First-principles data

r2SCAN+rVV10 run on one Cr atom on free-standing monolayer 1H-MoTe2 with one Te vacancy in the upper face (remark: this method missed its lab check) finished: binding energy at the most stable site, relative to the free atom (positive = bound) = 3.09 eV, transition-state energy for penetration relative to the free atom = -0.16 eV, formation energy at the most stable site, referenced to bulk Cr = 0.66 eV, energy change on moving one Cr atom from the bulk to the transition state for crossing the sheet = 3.59 eV, lowest-energy-site energy with respect to an adatom on the pristine monolayer = -1.97 eV, energy relative to an adatom on the pristine sheet at the transition state for passing through = 0.97 eV
rev-vdW-DF2 run on Ga in place of one Si atom in the top plane of the Si-terminated NiSi2(111) surface (remark: this method missed its lab check on pure metals) finished: ΔE_sub (Ga from GaH₃(g) − 3/2 H₂(g), Si to Si(s)) = -1.78 eV, seg. energy (ref. like site at depth 4.6 Å, negative favors this site) = -0.07 eV
optB88-vdW//rev-vdW-DF2 run on elementary step CHNH* → HCN* + H* at the Co/Si-terminated (100) surface of CoSi (remark: not checked against measurements) finished: reaction energy at infinite separation of the adsorbed species = 0.56 eV
rev-vdW-DF2 run on cyclo[C(CHCH)CH(O)CHCHCHCH] adsorbed on Ru(10-15) finished: Bader charge on the adsorbate (net) = -1.38 e, work function change upon adsorption at one adsorbate per 1.35 nm² = -0.36 eV, wavenumber of the stiffest harmonic adsorbate mode = 3077 cm⁻¹
HSE run on N replacing one S atom in isolated 1L puckered GeS (remark: such sites, shapes and spins missed their lab check) finished: net spin magnetic moment (q = +1) = 0.0 Bohr magnetons, minimum N–Ge distance for defect charge +1 = 1.74 Å, q_Bader(N), charge state +1 = -1.50 e, net spin magnetic moment (q = 0) = 1 Bohr magnetons, minimum N–Ge distance for defect charge 0 = 1.83 Å, q_Bader(N), charge state 0 = -1.53 e
r2SCAN+rVV10 run on OH-covered SiO₂ (101) surface (α-cristobalite model) with 4.9 (Si-O)3Si-OH groups per nm², etch step (*O)SiF3 + HCl(g) → *OH + SiClF3(g) (HCl breaking the last Si-O back bond; once the site has reacted with 2 HF), 1.63 nm² supercell (remark: this method missed its lab check on barriers) finished: intrinsic barrier from the adsorbed state = 1.34 eV, energy of the transition state relative to the isolated reactants = 0.85 eV, barrier for the reverse step, starting from the adsorbed products = 0.76 eV
transition-state theory on rev-vdW-DF2//r2SCAN+rVV10 run on hydroxylated monoclinic-phase HfO₂(1̄11) with a terminal OH density of 2.3 nm⁻², a bridging OH density of 2.3 nm⁻² and 2.3 H₂O per nm², etch step *Hf + *OH + HF(g) → *Hf-F + H2O(g) (HF turning OH into H2O), 1.31 nm² supercell (remark: not checked against measurements; the products lie above the transition state) finished: log10(k/s⁻¹) from the adsorbed state at 25 °C = 9.7, log10(k/s⁻¹) from the adsorbed state at 250 °C = 10.9, log10(k/s⁻¹) from the adsorbed state at 600 °C = 11.5
rev-vdW-DF2//r2SCAN+rVV10 run on Si₀.₅Ge₀.₅(100)-(2×1) with one H per dimer atom, after Br substitution of 1.6 H per nm², reaction H(surface) + HBr(g) → Br(surface) + H2(g), 1.23 nm² supercell (remark: r2SCAN+rVV10 missed its lab check on metals; one random arrangement of the alloy) finished: ΔEr averaged over coverage from 0 to this value = -0.92 eV, incremental reaction energy, averaged from 0.8 per nm² up to this coverage = -0.93 eV
PBEsol ΔSCF on r2SCAN+rVV10 geometries run on bare GaN(101̄0) surface, Cl atom (bonded to Ga of the surface) of the adsorbed product of the step MoO2Cl2 → MoO2Cl* + Cl*, at a coverage of 1.01/nm² (remark: its lab check passed, but had no case like this; the product may have lower forms) finished: EB(Cl 2p3/2) (adsorbate-free surface E_vac = 0, calibrated to one experimental line) = 203.15 eV
r²SCAN run on In-Zn-O in the amorphous phase (In:Zn at. ratio 2:1), In atom (bonded to 7 O; to 6 O without the defect; 2.74 Å from the defect) at interstitial H (charge -1; as a hydroxyl; nearest metals In at 2.5 Å, Zn at 2.6 Å, In at 2.7 Å, In at 2.9 Å and In at 2.9 Å) (remark: such values missed their lab check, which had only other elements; a learned potential made the glass; it may ionize in a larger cell; metals trap two of the electrons, and in HSE06 such forms are almost never as stable as charge +1; includes a lasting rearrangement of the glass; the sign means little, as η is near 1) finished: indium-115 quadrupolar coupling C_Q = -116 MHz, asymmetry ηQ of the quadrupole coupling tensor = 0.93
scalar-relativistic CCSD(T) run on an isolated pair of neutral Be and I atoms, lowest electronic state found, relative to the separate atoms (remark: not checked against measurements; the basis may hold a barely bound electron too tightly) finished: energy relative to the separated atoms at R = 0.3 Å = 1740.9 eV
ωB97M-V//ωB97X-D3(BJ) run on reactant complex of the gas-phase oxidative addition Rh(acac)(cod) + HCl → RhH(acac)(cod)Cl, singlet; acac: acetylacetonate, cod: 1,5-cyclooctadiene (remark: not checked against measurements) finished: relative enthalpy at 298 K (vs. separated reactants) = -29.9 kJ mol⁻¹
RPBE on rescaled rev-vdW-DF2 geometries run on one fluorine atom incorporated on the aluminum sublattice of NiAl at 4.2 Å below the Al/Ni-terminated (110) face, off-site relaxation of F (remark: the same calculation in rev-vdW-DF2 missed its lab check on pure metals) finished: F_Al defect formation energy with chemical potentials fixed by gas-phase HF minus ½ H₂ for F and the elemental solid for Al = 3.70 eV
PBEsol ΔSCF on r2SCAN+rVV10 geometries run on Si(100)-(2×1), with one Cl on each dimer atom, O atom (in C3H6O2; bonded to C, and to Si of the surface) of reacted EtCOOH (inserted into a surface Si-Si bond), coverage 0.85 per nm² (remark: other products may be lower) finished: EB(O 1s) (adsorbate-free surface E_vac = 0, calibrated to one experimental line) = 537.22 eV
r²SCAN run on isolated Ru atom dissolved in borosilicate glass (B/Si = 4/15), charge state -1, EF at midgap, averaged over the lowest-energy site of each cell (remark: not checked against measurements; the glass is a bond-switching model) finished: E_sol (ref. bulk Ru) = 6.18 eV, E_sol (ref. free Ru atom) = -0.09 eV
r²SCAN run on amorphous InGaZnO₄ with a low mass density of 5.53 g cm⁻³, O atom (of a hydroxyl; neighbours Ga at 1.93 Å (which has 4 O), In at 2.22 Å (5 O); H at 0.974 Å; 0.97 Å from the defect) at interstitial H (charge -1; as a hydroxyl; nearest metals In at 2.6 Å, Ga at 2.6 Å, Ga at 3.1 Å, In at 3.3 Å and Ga at 3.4 Å) (remark: such values missed their lab check; a learned potential made the glass; metals trap two of the electrons, and in HSE06 such forms are almost never as stable as charge +1; the sign means little, as η is near 1) finished: oxygen-17 quadrupolar coupling C_Q = 6.88 MHz, asymmetry ηQ of the quadrupole coupling tensor = 0.82
r2SCAN+rVV10 run on a shorted capacitor of polar (Pca21) Hf0.5Zr0.5O2 (001) between Ta(110) electrodes, 8 cation planes thick, ordered alloy, bcc Ta strained to fit the film, abrupt single-domain model, polarization counted from cubic fluorite, at the interface that the polarization points toward (remark: not checked against measurements) finished: number of contacts per unit area between film O and electrode Ta atoms = 8.8 per nm², minimum d(O–Ta) across the interface (film O, electrode Ta) = 2.01 Å, mean contact distance d(O_film–Ta_electrode) = 2.08 Å, number of contacts per unit area between film Zr and electrode Ta atoms = 17.7 per nm², minimum d(Zr–Ta) across the interface (film Zr, electrode Ta) = 2.92 Å, mean contact distance d(Zr_film–Ta_electrode) = 3.42 Å
r²SCAN run on wurtzite AlN with Lu on 33.3% of the cation sites, (0001) film at -1% biaxial strain, one quasi-random Al32Lu16N48 cell, single domain (remark: not checked against measurements) finished: e33 = 1.81 C m⁻², e31 = -0.72 C m⁻², e15 = -0.37 C m⁻², effective thin-film piezoelectric coefficient e31,f = -1.65 C m⁻²
PBEsol + a Boltzmann size-effect model run on Mg2Ni3Si (space group R-3m), averaged over orientations, single crystal with fully diffuse surfaces (remark: not checked against measurements; its bulk resistivity comes from a calculation that missed its lab check) finished: thin-film resistivity at 295 K and 5 nm thickness = 43.6 micro-ohm cm, thin-film resistivity at 295 K and 10 nm thickness = 31.5 micro-ohm cm, thin-film resistivity at 295 K and 20 nm thickness = 24.9 micro-ohm cm, thin-film resistivity at 295 K and 50 nm thickness = 20.8 micro-ohm cm
HISS run on V_O with added H near the a-HfO₂/a-InGaZnO₄ interface, d_int = 1.0 Å (in a-InGaZnO₄, from interface #1) (remark: one site in one model; includes a wider rearrangement of the stack; a lower structure may be missing; the passivant doesn't stay bonded at the defect; not checked against measurements) finished: defect passivation energy, H₂ molecule reference, mid-gap Fermi level of amorphous InGaZnO₄ (negative = energy released) = -2.24 eV
PBEsol ΔSCF on r2SCAN+rVV10 geometries run on pristine NiSi(010) in the Pnma setting with b as the smallest lattice parameter, As atom (bonded to 3 H, and to Ni of the surface) of intact adsorbed AsH3, at a coverage of 0.89/nm² (remark: its lab check passed, but had no case like this; the thin slab distorts; the surface is metastable, as it has a lower form; its calibration, in a metal, may not carry over; at best metastable, as a reacted form is lower) finished: As 3d5/2 BE (vs. EF, one-point calibration to experiment) = 42.56 eV
ωB97M-V without VV10//ωB97X-D3(BJ) run on gaseous ClO3, name: chlorine trioxide (remark: not checked against measurements) finished: average static electronic dipole polarizability = 4.56 Å^3
r²SCAN run on In-Ga-O in the amorphous phase (In:Ga at. ratio 3:1), Ga atom (bonded to 4 O; 2.79 Å from the defect) at interstitial H (charge -1; as a hydroxyl; nearest metals In at 2.7 Å, In at 2.7 Å, In at 2.7 Å, Ga at 2.8 Å and In at 3.2 Å) (remark: such values missed their lab check; a learned potential made the glass; metals trap two of the electrons, and in HSE06 such forms are almost never as stable as charge +1; includes a lasting rearrangement of the glass) finished: ⁷¹Ga QCC (C_Q) = 23.3 MHz, asymmetry ηQ of the quadrupole coupling tensor = 0.21
ωB97M-V/SMD//B3LYP-D4 run on second intermediate in the aqueous cleavage of the Si-Si bond of SiH(OH)-SiH2 in the ring SiH(OH)(SiH2)3 (a cluster model of amorphous silicon) by HF, 3 further explicit waters, etchant at 1 mol/L, associative path; at this point: with the bond broken and a new group on the center finished: IAO atomic charge at the Si centre = 1.25 e, leaving-silicon IAO charge = -0.30 e, Si–F Wiberg index for the newly created bond = 0.58